Calculated properties

Calculations on Ca2Au2Sn in P4/mbm with r2SCAN yield a mean Bader basin volume (Ca) of 13.6 Å³, a mean Bader basin volume (Au) of 30.2 Å³ and a mean Bader basin volume (Sn) of 33.2 Å³. Calculations on Ti6IrP2 in P-62m with r2SCAN yield a mean Bader basin volume (Ti) of 11.3 Å³, a mean Bader basin volume (Ir) of 26.4 Å³ and a mean Bader basin volume (P) of 22.3 Å³. With r2SCAN, we obtain for Sc2HfIr9 in P4/mmm a mean Bader basin volume (Sc) of 8.7 Å³, a mean Bader basin volume (Hf) of 10.7 Å³ and a mean Bader basin volume (Ir) of 17.1 Å³. Calculations on InSnF5 in Immm with r2SCAN yield a mean Bader basin volume (In) of 11.2 Å³, a mean Bader basin volume (Sn) of 21.2 Å³ and a mean Bader basin volume (F) of 17.4 Å³. With r2SCAN, we obtain for Sr5Mn2N6 in C2/c a mean Bader basin volume (Sr) of 18.5 Å³, a mean Bader basin volume (Mn) of 9.8 Å³ and a mean Bader basin volume (N) of 18.2 Å³. Calculations on Tb4FeGa6Ge6 in Im-3m with r2SCAN yield a mean Bader basin volume (Tb) of 16.7 Å³, a mean Bader basin volume (Fe) of 13.5 Å³, a mean Bader basin volume (Ga) of 18.1 Å³ and a mean Bader basin volume (Ge) of 21.4 Å³. With r2SCAN+U, we obtain for Cs2NaNiF6 in C2/m a mean Bader basin volume (Cs) of 32.1 Å³, a mean Bader basin volume (Na) of 8.0 Å³, a mean Bader basin volume (Ni) of 7.1 Å³ and a mean Bader basin volume (F) of 14.5 Å³. With r2SCAN+rVV10, we obtain for AgSn2Sb2 in C2/m a mean Bader basin volume (Ag) of 20.5 Å³, a mean Bader basin volume (Sn) of 27.6 Å³ and a mean Bader basin volume (Sb) of 31.4 Å³. Calculations on MgIn2 in C2/m with r2SCAN yield a mean Bader basin volume (Mg) of 8.9 Å³ and a mean Bader basin volume (In) of 31.9 Å³. With r2SCAN, we obtain for NaNdP2S6 in P-1 a mean Bader basin volume (Na) of 10.5 Å³, a mean Bader basin volume (Nd) of 19.0 Å³, a mean Bader basin volume (P) of 10.7 Å³ and a mean Bader basin volume (S) of 30.9 Å³. Calculations on YAg5S4 in Immm with r2SCAN yield a mean Bader basin volume (Ag) of 20.6 Å³, a mean Bader basin volume (Y) of 14.4 Å³ and a mean Bader basin volume (S) of 23.2 Å³. Calculations on C20H19NO4S in P1 with r2SCAN+rVV10 yield a mean Bader basin volume (C) of 9.5 Å³, a mean Bader basin volume (H) of 6.4 Å³, a mean Bader basin volume (O) of 17.2 Å³, a mean Bader basin volume (N) of 11.7 Å³ and a mean Bader basin volume (S) of 25.1 Å³.